Simulation summary

Ga1 Ge1 N1 Sr2 in P21/m, substitutional B on the Ge site (B_Ge); HSE06 (remark: further charges may be stable); (0/-1) acceptor level above the valence band 0.10 eV; (0/-1) acceptor level below the conduction band 0.39 eV
As1 Sb3 Te6 (1 0 -1) surface in P21/m, outermost layer Te, subsurface As, Te and Sb, from the bulk band edges; HSE06; EA 4.54 eV
ilmenite-type zinc metasilicate (11-23) surface, outermost layer Zn, subsurface 2 O; r2SCAN; change in distance of the outermost Zn atoms from the slab midplane on relaxation -0.71 Å
Ba2(O2)F2 in C2/m, (001) surface, ending in F over Ba, from the bulk band edges; r2SCAN; valence band maximum below the vacuum level 4.46 eV
cubic yttria in Ia-3, substitutional Hf on the Y site complexed with substitutional Ca on the Y site (Hf_Y–Ca_Y); r2SCAN (remark: at or just beyond a band edge in HSE06); (-1/-2) double acceptor level above the valence band 5.05 eV
B-tantala, interstitial Pt (Pt_i); HSE06 (remark: further charges may be stable); (+5/+4) transition level above the valence band 0.11 eV; (+5/+4) transition level below the conduction band 4.59 eV; (+4/+2) transition level above the valence band 2.45 eV; (+4/+2) transition level below the conduction band 2.25 eV; (+2/0) transition level above the valence band 2.86 eV; (+2/0) transition level below the conduction band 1.84 eV
Cu1 Ge4 O12 Tb2 (1 1 0) surface in P-1, outermost layer O, subsurface GeO, O and O; r2SCAN; change in distance of the outermost O atoms from the slab midplane on relaxation -0.23 Å
C14 TiCr2 in P63/mmc, (0001) surface, ending in half a plane of Cr over Ti; r2SCAN; γ_surf 3.36 J m-2
Cu2 Ge1 Hg1 S2 Se2 in C2, substitutional N on the S site (N_S); r²SCAN with HSE06 band edges; (0/-1) acceptor level above the valence band 0.02 eV; (0/-1) acceptor level below the conduction band 0.74 eV
Mo4 O15 Y2 in P21/c, Mo_Y–Y_Mo double antisite, charge: 0; r2SCAN; close anti-site pair energy 4.65 eV
Cd2 S1 Se1 in P3m1, substitutional F on the S site (F_S); r²SCAN+rVV10 with HSE06 band edges (remark: further charges may be stable); (+1/-1) transition level above the valence band 1.63 eV; (+1/-1) transition level below the conduction band 0.11 eV
ZnAl10O16 in R3m, Ni on Zn's site; r²SCAN with HSE06 band edges (remark: further charges may be stable); (+1/0) donor level above the valence band 1.86 eV; (+1/0) donor level below the conduction band 4.55 eV; (0/-1) acceptor level above the valence band 5.16 eV; (0/-1) acceptor level below the conduction band 1.25 eV